Q: What does r2SCAN with spin–orbit coupling give for p-type carriers in Cu2ZnSiTeS3 in Cm (remark: The undoped crystal's own electrons and holes change the coefficient by 10 μV/K or more up to 10¹⁸ per cm³ at 900 K, and the second set's often at heavier doping and lower temperature too. Those values hang on the gap, and on giving electrons and holes the same relaxation time. r2SCAN usually makes a gap too narrow. HSE06 gives these bands a gap of 1.84 eV)?
A: The Seebeck coefficient α for a doping density of 1e+18/cm³ at 600 K is 700 μV/K, the Seebeck coefficient α for a doping density of 1e+19/cm³ at 600 K is 502 μV/K, the Seebeck coefficient α for a doping density of 1e+20/cm³ at 600 K is 304 μV/K and the Seebeck coefficient α for a doping density of 1e+21/cm³ at 600 K is 117 μV/K.

Task: estimate the r2SCAN with spin–orbit coupling result for negative charge carriers (e⁻) in YMgIn in P-62m (remark: The undoped crystal's own electrons and holes change the coefficient by 10 μV/K or more up to 10²¹ per cm³ at 300 K, up to 10²¹ at 600 K and up to 10²¹ at 900 K, and the second set's often at heavier doping and lower temperature too. Those values hang on the overlap, and on giving electrons and holes the same relaxation time. r2SCAN can close a real gap. HSE06 gives these bands no gap).
Answer: Seebeck coefficient α for a doping density of 1e+18/cm³ at 600 K -24 μV/K, Seebeck coefficient α for a doping density of 1e+19/cm³ at 600 K -25 μV/K, Seebeck coefficient α for a doping density of 1e+20/cm³ at 600 K -26 μV/K and Seebeck coefficient α for a doping density of 1e+21/cm³ at 600 K -35 μV/K